{"formula": "amorphous InGaZnO4 of low density (5.24 g/cm³)", "case": "O atom (neighbours Zn at 2.00 Å (which has 4 O), In at 2.05 Å (5 O), In at 2.14 Å (5 O), Zn at 2.18 Å (4 O)), defect-free, quenched sample 8", "xc": "LAK ΔSCF on r2SCAN geometries", "remark": "not checked against measurements; a learned potential made the glass", "O 1s XPS binding energy shift vs. the mean over O atoms in the defect-free film [eV]": -0.15}
{"formula": "dried amorphous SiO2, with strained, exposed Si and 1.4 free OH per nm²", "case": "O atom (in CO; bonded to C) of reacted CO (inserted into a surface Si-O bond), coverage 0.69 per nm²", "xc": "PBEsol ΔSCF on r2SCAN+rVV10 geometries", "remark": "not checked against measurements; one small patch, and a learned potential made the glass; the surface is metastable, as it has a lower form; other products may be lower", "O 1s XPS chemical shift referenced to the O atom bonded to C in the free CO molecule [eV]": -4.62}